Ta1 Ti1 W2 (No. 164), +2% uniaxial deformation along [11-20]
functional: PET-OMAD-S (machine-learned potential)
strain energy Es: 2.677 meV per atom
axial stress under uniaxial loading (tensile positive): 2.732 GPa

Br1 Cl2 Rb3 (No. 187), +2.4% uniaxial deformation along [0001]
functional: MACE-MPA-0 (machine-learned potential)
strain energy Es: 2.021 meV per atom
axial stress under uniaxial loading (tensile positive): 0.700 GPa

Ca1 Mo1 O3 (No. 63), -3% (001) biaxial strain
functional: PET-OMat-S (machine-learned potential)
remark: doubtful: it relaxed to a cell whose proportions differ from the given one's by over 8%
strain energy Es: 19.77 meV per atom
average in-plane stress (tensile positive): -9.315 GPa

Cr1 Ge3 La1 (No. 194), -1.5% uniaxial deformation along [11-20]
functional: PET-OMat-S (machine-learned potential)
strain energy Es: 2.494 meV per atom
axial stress under uniaxial loading (tensile positive): -2.741 GPa

InGaPAs (P3m1), +0.5% biaxial strain in the (11-20) plane
functional: GGA-PBEsol
strain energy Es: 0.471 meV per atom
average in-plane stress (tensile positive): 0.694 GPa

ordered Ge1.5Si1.5N4 (No. 9), -1.5% (100) biaxial strain
functional: GGA-PBEsol
strain energy Es: 6.554 meV per atom
average in-plane stress (tensile positive): -6.002 GPa

C1 N2 Nb2 Ta1 (No. 71), +1.5% strain along the [010] axis, no transverse cell relaxation
functional: PET-OMAD-S (machine-learned potential)
strain energy Es: 4.594 meV per atom
axial stress under uniaxial loading (tensile positive): 8.869 GPa

ordered Sn0.5Ge1.5SiN4 (No. 44), -2% (001) biaxial strain
functional: PET-OMat-S (machine-learned potential)
strain energy Es: 9.441 meV per atom
average in-plane stress (tensile positive): -7.638 GPa